Computed values

Calculations on Na₂AsH [I4mm, #107] with PET-OMAD-S (machine-learned potential) yield a lowest optical phonon at the zone centre (negative if imaginary) of 99.63 cm⁻¹. With r2SCAN, we obtain for Sn₃Zn₂MgO₆ [Fmm2, #42] a formation energy of -1.62 eV/atom. Calculations on Zn₂GeSiAs₄ [I4̄2m, #121] with HSE06 yield a hole mass (harmonic mean over directions) of 0.127 m_e. With PBEsol, we obtain for Ba2MgIn3 [Cm] (-1.5% biaxial strain in the (001) plane) (remark: without LO-TO splitting) a highest zone-center phonon of 223 cm-1. With r²SCAN+D3(BJ)-ATM, we obtain for VAgSi2 [P4/mmm] a formation energy of 0.10 eV/atom. Calculations on Mg₃CaGe₈ [R3̄m, #166] with MACE-MPA-0 (machine-learned potential) (remark: without LO-TO splitting) yield a highest zone-center phonon of 220 cm-1. Calculations on SnAuAs [R3m, #160] with GW (G0W0 from r²SCAN) yield a calculated band gap of 1.25 eV. With AM05, we obtain for SiGe₃C₄ [Pm, #6] (remark: doubtful: it includes the strain energy of another functional's geometry) an energy of mixing from SiC and GeC in the Ama2 structure of 26.2 meV/atom.